First-principles data

Compound & Space group & Case & Method & Volume [Å³ per atom] \\
\hline
Ti-Al-Pb compound Ti$_{6}$AlPb & P-6m2, no. 187 & - & r²SCAN & 17.6 \\
lanthanum iridium germanide (La$_{4}$Ir$_{3}$Ge) & Pmm2, no. 25 & P = 6 GPa & GGA-PBEsol & 22.5 \\
molybdenum tungsten nitride (Mo$_{2}$WN) & P6$_{3}$/mmc, no. 194 & - & GGA-PBEsol & 12.9 \\
yttrium copper selenide (Y$_{3}$CuSe$_{6}$) & P-1, no. 2 & [001] axis strained uniaxially by +2% & GGA-PBEsol & 24.2 \\